Simulation summary

compound, space group, system, functional, remark, V/N [Å³ per atom]
BaScAs, "P4/nmm, no. 129", -, r2SCAN, -, 34
MgNb2B6, "P6/mmm, no. 191", -, LDA, -, 9
Sr2Ru2NiIrAs4, "C222, no. 21", -, PET-OMat-S (machine-learned potential), -, 20
MoTi3N4, Pmmm, -, r2SCAN, -, 10
Sr2IrPtN2, "Pmmm, no. 47", -, LDA, -, 18
PbP, "C2/m, no. 12", -, vdW-DF3-opt2, -, 26
Nb3Ti3Ge2Si, "P-62m, no. 189", -, LDA, -, 16
Ta3Mn2, "R-3m, no. 166", -, r2SCAN, -, 15
NbVPt2, "P4/mmm, no. 123", -, PET-OMat-S (machine-learned potential), -, 15
Hf3C2N, I4/mmm, -, optB88-vdW, -, 12
YSc2AlN4, Pm, -, SCAN, -, 14
SrSc2ZrO6, P-3m1, -, r2SCAN, -, 14
Ti4N3, Cmmm, -0.75% uniaxial strain along [010], GFN1-xTB (tight binding), -, 10
Li2Tl2STe3, "C2, no. 5", -, HSE06, -, 31
CaAuMgSi2, I-4m2, -, PBEsol, -, 19
BaSrAsI, R3m, +1.6% biaxial strain in the (11-20) plane, MACE-MPA-0 (machine-learned potential), -, 40
Cs4TeSe, P4/mmm, -, PET-OMAD-S (machine-learned potential), -, 52
MgTaCo2, P4/mmm, +0.8% biaxial strain in the (001) plane, PBEsol, -, 14
Ac4N2Se3, "C2/m, no. 12", -, MACE-MPA-0 (machine-learned potential), doubtful: it relaxed to a cell whose proportions differ from the given one's by over 8%, 30
BaCa2SeO6, R-3, +2% biaxial strain in the (0001) plane, r2SCAN, -, 15
MgCdZnTe3, "R3m, no. 160", -, PBEsol, -, 32
VFeF6, R-3, -, PBEsol, -, 14
Mg3Y6AlIn2, "Immm, no. 71", -, PBEsol, -, 25
Sn5GeSi3C3, "Cm, no. 8", -, HSE06, -, 20